Calculated properties

[r2SCAN+rVV10] amorphous SiO2 with 4.1 OH per nm², band of the rock of CH3 bonded to N (the 3rd highest in wavenumber of 4 such; 2 modes per cell) at the reacting site after the step O-H* + SiMe2(NMe2)2 → O-SiMe(NMe2)2* + CH4, 1.5 nm² cell (remark: such values missed their lab check in r2SCAN+rVV10; one small patch, and a learned potential made the glass; the product may have lower forms): harmonic wavenumber of the lowest mode in the band = 1161 cm-1, ω_harm (highest mode of the band) = 1178 cm-1
[RPBE on r2SCAN geometries] RuSi (No. 221), Mo(Ru) center, element-rich limits at μ_i = μ_i(pure element) or where a vacancy formation energy reaches zero, other compounds neglected (remark: not checked against measurements; may not be converged with the cell's size): dissolution energy of Mo from bulk Mo (Ru-rich) = -0.04 eV, dissolution energy of Mo from bulk Mo (Si-rich) = -0.51 eV
[transition-state theory on r2SCAN+rVV10] hydrogenated amorphous silicon, with 10% H (modelled as H12Si108), one Xe atom (remark: not checked against measurements; a learned potential made the glass; uncertain by an order of magnitude or more; a real film may be far more permeable; in some cells what the saddle joins is unconfirmed, or the barrier is only a lower bound for its path, or another electronic state may be lower, or a lower path may be missing, or one of the path's saddles is unconfirmed, so the barrier may be too low): log10 of the permeation coefficient in mol/(m·s·Pa) (low-pressure limit, 25 °C, median of 5 cells) = -119.9, log10 of the permeation coefficient in mol/(m·s·Pa) (low-pressure limit, 200 °C, median of 5 cells) = -81.0, log10 of the permeation coefficient in mol/(m·s·Pa) (low-pressure limit, 400 °C, median of 5 cells) = -61.3
[harmonic transition-state theory on rev-vdW-DF2] step Ru(acac)2(CO)2* → Ru(CH3C(O)CHC(CH2)O)(acac)(CO)2* + H* on an Ru(0001) slab carrying 5.7 preadsorbed NH per nm², 1.59 nm² cell, acac: acetylacetonate (remark: this method missed its lab check on clean surfaces' barriers; may be too fast, as any rise to the separated fragments isn't counted): base-10 logarithm of the forward reaction rate constant in s⁻¹ at 200 °C = 12.3, base-10 logarithm of the forward reaction rate constant in s⁻¹ at 300 °C = 12.4, base-10 logarithm of the forward reaction rate constant in s⁻¹ at 400 °C = 12.5
[HISS] AlN, (V(N) + Ca(Al)) complex, spin-polarized, total moment 1 μB at charge state -1 and 0 μB at charge state -2 (remark: a lower electronic state was found; such barriers missed their lab check, and real ones can be far lower): classical electron capture barrier at charge -1 from the configuration coordinate diagram = 0.00 eV, Marcus electron-capture barrier, q = -1 = 0.00 eV
[r2SCAN+rVV10] surface-hydroxylated α-Al2O3(0001) with bridge-bonded OH at an areal density of 15.3 nm⁻², gain peak (mostly the antisymmetric C-H stretch of CH3 bonded to C) in the infrared difference spectrum (after less before, reacting groups only, field normal to the surface, 20 cm-1 line width) of the step O-H* + Ru(EtCp)2 → O-Ru(EtCp)* + EtCpH, simulation cell of 1.4 nm² (remark: not checked against measurements; the product may have lower forms): ΔI_IR gained per cell (equal-height single line) = 10 km/mol
[PBEsol on r2SCAN+rVV10 geometries] a shorted capacitor of polar (Pca21) ZrO2 (001) between Mo(110) electrodes, 8 cation planes thick, bcc Mo strained to fit the film, abrupt single-domain model, polarization counted from cubic fluorite, polarized from bottom to top, with one O moved from the film's outermost layer into the electrode at the bottom interface, one per 80 Å², neutral cell (remark: the same calculation in r2SCAN+rVV10 missed its lab check): energy cost of moving the O atom from the film into the electrode = 2.88 eV
[ωB97M-V/SMD//B3LYP-D4] aqueous reaction of water with the SiGe model cluster Si(GeH3)(OH)F-GeH3 that breaks the Si–Ge bond, neat H₂O, associative path, 3 added explicit H₂O (remark: this method missed its lab check): electronic energy ΔE of the prereaction complex referenced to the free reactants = -36.9 kJ/mol, E_el(TS1) − E_el(separated reactants) for Si–O bond formation with 2 H transfers = 10.1 kJ/mol, electronic energy of formation of the first intermediate (adduct) from the isolated reactants = 3.3 kJ/mol, electronic energy of TS2 (Si-Ge bond cleavage) relative to the separated reactants = 15.7 kJ/mol, electronic energy of the post-cleavage intermediate Int2 (new ligand on the central atom) relative to the separated-reactant asymptote = 1.6 kJ/mol, ΔE_elec of the third TS (2 H transfers) relative to the isolated reactants = 18.4 kJ/mol